crystal; symmetry; functional; result
InW3O9; P6mm; r2SCAN+U; "imaginary part of the interband dielectric function at 3 eV 1.8; imaginary part of the interband dielectric function at 5 eV 8.3"
Bi2Cu2InO4S2; I4/mmm; r2SCAN+rVV10; "imaginary part of the interband dielectric function at 3 eV 0.94; imaginary part of the interband dielectric function at 5 eV 7.1"
Pd3ZnSb; P21/m; r²SCAN; "imaginary part of the interband dielectric function at 3 eV 10; imaginary part of the interband dielectric function at 5 eV 7.1"
Mg2Ni3Al; P63/mmc; r²SCAN; "imaginary part of the interband dielectric function at 0.5 eV 66; imaginary part of the interband dielectric function at 0.75 eV 53; imaginary part of the interband dielectric function at 1 eV 39; imaginary part of the interband dielectric function at 1.25 eV 30; imaginary part of the interband dielectric function at 1.5 eV 23; imaginary part of the interband dielectric function at 2 eV 16"
Mg3Ag4; I4/mmm; r²SCAN; "imaginary part of the interband dielectric function at 3 eV 6.7; imaginary part of the interband dielectric function at 5 eV 2.5"
MgZn4Ga5; C2/m; r²SCAN; "imaginary part of the interband dielectric function at 3 eV 15; imaginary part of the interband dielectric function at 5 eV 2.7"
Ti4Nb3Mo4; C2/m; r²SCAN; "imaginary part of the interband dielectric function at 0.5 eV 164; imaginary part of the interband dielectric function at 0.75 eV 87; imaginary part of the interband dielectric function at 1 eV 52; imaginary part of the interband dielectric function at 1.25 eV 38; imaginary part of the interband dielectric function at 1.5 eV 29; imaginary part of the interband dielectric function at 2 eV 23"
Y3RhZn8; R3m; r²SCAN; "imaginary part of the interband dielectric function at 3 eV 13; imaginary part of the interband dielectric function at 5 eV 7.7"
Ti4MnRu3; P4/mmm; r²SCAN; "imaginary part of the interband dielectric function at 3 eV 28; imaginary part of the interband dielectric function at 5 eV 14"
Ca4CuIn3; P4/mmm; r²SCAN; "imaginary part of the interband dielectric function at 0.5 eV 53; imaginary part of the interband dielectric function at 0.75 eV 21; imaginary part of the interband dielectric function at 1 eV 11; imaginary part of the interband dielectric function at 1.25 eV 13; imaginary part of the interband dielectric function at 1.5 eV 13; imaginary part of the interband dielectric function at 2 eV 8.4"
Sr3Rh2O7; I4/mmm; r²SCAN; "imaginary part of the interband dielectric function at 0.5 eV 0.86; imaginary part of the interband dielectric function at 0.75 eV 0.31; imaginary part of the interband dielectric function at 1 eV 1.3; imaginary part of the interband dielectric function at 1.25 eV 1.4; imaginary part of the interband dielectric function at 1.5 eV 2.9; imaginary part of the interband dielectric function at 2 eV 4.2"
Fe4CoGe2; R-3m; r²SCAN; "imaginary part of the interband dielectric function at 3 eV 12; imaginary part of the interband dielectric function at 5 eV 9.5"